## MgZnPtO4 [Imma]
r2SCAN results
electronic permittivity: 4.88
ionic permittivity: 4.55
refractive index: 2.21
birefringence: 0.328
reflectance below the gap: 0.142
electronic polarisability: 10.3 Å³ per formula unit

## K3OCl [Pnma]
r2SCAN and r2SCAN+rVV10 results
electronic permittivity: 2.58
ionic permittivity: 6.07
refractive index: 1.61
birefringence: 0.003
reflectance below the gap: 0.054
electronic polarisability: 10.8 Å³ per formula unit

## r-BS
r2SCAN and r2SCAN+rVV10 results
electronic permittivity: 5.91
ionic permittivity: 0.49
refractive index: 2.43
birefringence: 0.618
reflectance below the gap: 0.174
electronic polarisability: 4.07 Å³ per formula unit

## PtAsP [P213]
r2SCAN results
electronic permittivity: 19.8
ionic permittivity: 3.25
refractive index: 4.45
birefringence: 0.000
reflectance below the gap: 0.401
electronic polarisability: 10.4 Å³ per formula unit

## LiMnAs [P4/nmm]
r2SCAN and HSE06 results
electronic permittivity: 7.81
ionic permittivity: 3.33
refractive index: 2.79
birefringence: 0.228
reflectance below the gap: 0.224
electronic polarisability: 9.03 Å³ per formula unit

## ZnAl4As4Se [R3m]
HSE06 results
electronic permittivity: 7.75
refractive index: 2.78
birefringence: 0.009
reflectance below the gap: 0.222
electronic polarisability: 37.8 Å³ per formula unit

## SrCa3Se4 [Cmmm]
HSE06 results
electronic permittivity: 4.92
refractive index: 2.22
birefringence: 0.003
reflectance below the gap: 0.143
electronic polarisability: 29.1 Å³ per formula unit

## CaMg2AsP [P3m1]
HSE06 results
electronic permittivity: 7.28
refractive index: 2.70
birefringence: 0.053
reflectance below the gap: 0.211
electronic polarisability: 18.1 Å³ per formula unit